At the rev-vdW-DF2 level, CO2 on a (2×1)-O overlayer at threefold hollows on Mo(110), θ_O = 1/2 ML (molecularly adsorbed at 0.89 per nm²) shows a shortest bond from adsorbate C to surface Mo of 2.09 Å.